AgScP2Se6 (space group P-31c)
functional: r²SCAN+rVV10
zz component of the Ag electric-field-gradient tensor in its principal axis system: -1.23 ×10²¹ V/m²
asymmetry parameter of the electric field gradient at Ag: 0.00
zz component of the Sc electric-field-gradient tensor in its principal axis system: -1.59 ×10²¹ V/m²
asymmetry parameter of the electric field gradient at Sc: 0.00
Sc quadrupolar coupling constant C_Q (absolute value): 8.47 MHz
highest-frequency Sc NQR line: 1.81 MHz

C9H15CoNO7P2 (space group Cc)
functional: r²SCAN+rVV10
zz component of the N electric-field-gradient tensor in its principal axis system: -9.56 ×10²¹ V/m²
asymmetry parameter of the electric field gradient at N: 0.10
N quadrupolar coupling constant C_Q (absolute value): 4.73 MHz
highest-frequency N NQR line: 3.66 MHz
zz component of the Co electric-field-gradient tensor in its principal axis system: -9.99 ×10²¹ V/m²
asymmetry parameter of the electric field gradient at Co: 0.37

Ba3Lu2TcO9 (space group P-3m1)
functional: r2SCAN meta-GGA
zz component of the Lu electric-field-gradient tensor in its principal axis system: -0.41 ×10²¹ V/m²
asymmetry parameter of the electric field gradient at Lu: 0.00
Lu quadrupolar coupling constant C_Q (absolute value): 34.4 MHz
highest-frequency Lu NQR line: 7.38 MHz
zz component of the Tc electric-field-gradient tensor in its principal axis system: -11.6 ×10²¹ V/m²
asymmetry parameter of the electric field gradient at Tc: 0.00

Pb6LaO7Cl (space group C2/m)
functional: r²SCAN+rVV10
zz component of the La electric-field-gradient tensor in its principal axis system: 5.68 ×10²¹ V/m²
asymmetry parameter of the electric field gradient at La: 0.35
La quadrupolar coupling constant C_Q (absolute value): 28.3 MHz
highest-frequency La NQR line: 5.99 MHz
zz component of the Cl electric-field-gradient tensor in its principal axis system: -0.51 ×10²¹ V/m²
asymmetry parameter of the electric field gradient at Cl: 0.81

Hf3CoIn (space group P21/m)
functional: r2SCAN meta-GGA
zz component of the Co electric-field-gradient tensor in its principal axis system: -2.73 ×10²¹ V/m²
asymmetry parameter of the electric field gradient at Co: 0.20
Co quadrupolar coupling constant C_Q (absolute value): 27.8 MHz
highest-frequency Co NQR line: 5.93 MHz
zz component of the In electric-field-gradient tensor in its principal axis system: 11.3 ×10²¹ V/m²
asymmetry parameter of the electric field gradient at In: 0.89

Sr3CoTaO7 (space group Aea2)
functional: r²SCAN+U
zz component of the Co electric-field-gradient tensor in its principal axis system: 8.97 ×10²¹ V/m²
asymmetry parameter of the electric field gradient at Co: 0.29
Co quadrupolar coupling constant C_Q (absolute value): 91.1 MHz
highest-frequency Co NQR line: 19.3 MHz
zz component of the Ta electric-field-gradient tensor in its principal axis system: -15.9 ×10²¹ V/m²
asymmetry parameter of the electric field gradient at Ta: 0.01

IrPdGa2 (space group P4/mmm)
functional: r2SCAN meta-GGA
zz component of the Pd electric-field-gradient tensor in its principal axis system: 4.00 ×10²¹ V/m²
asymmetry parameter of the electric field gradient at Pd: 0.00
Pd quadrupolar coupling constant C_Q (absolute value): 63.8 MHz
highest-frequency Pd NQR line: 19.1 MHz
zz component of the Ga electric-field-gradient tensor in its principal axis system: -2.20 ×10²¹ V/m²
asymmetry parameter of the electric field gradient at Ga: 0.00

NaNbTe2 (space group P63/mmc)
functional: r²SCAN+rVV10
zz component of the Na electric-field-gradient tensor in its principal axis system: -0.41 ×10²¹ V/m²
asymmetry parameter of the electric field gradient at Na: 0.00
Na quadrupolar coupling constant C_Q (absolute value): 1.04 MHz
highest-frequency Na NQR line: 0.520 MHz
zz component of the Nb electric-field-gradient tensor in its principal axis system: -4.87 ×10²¹ V/m²
asymmetry parameter of the electric field gradient at Nb: 0.00